InAlO3 (space group P63/mmc) (on the lattice of InGaO3) was studied in MACE-MPA-0 (machine-learned potential), where its K$_0$ equals 133 GPa.
PdSe (space group P4$_2$/m, #84) was studied in r2SCAN meta-GGA, where its electronic DOS in a window of about ±0.4 eV centered on the Fermi energy equals 0.144 states/eV per atom.
WS$_3$ (space group Pm$\bar{3}$m, #221) was studied in DFT (PBEsol), where its density ρ equals 4.663 g/cm^3, its mean nearest-neighbour distance equals 2.319 Å, its a-axis length equals 4.637 Å and its ⟨d$_{NN}$⟩ (S site, 2-fold coordination) equals 2.319 Å.
Within r2SCAN meta-GGA, Na$_3$SbSeS$_3$ (space group R3m, #160) (-0.75% biaxial strain in the (0001) plane) is found to have a direction-averaged hole mass m$_h$ (harmonic mean) of 0.936 m₀, an E(ε) − E(0) of 0.346 meV/atom and an average of the two in-plane principal stresses (tension taken as positive) of -0.310 GPa.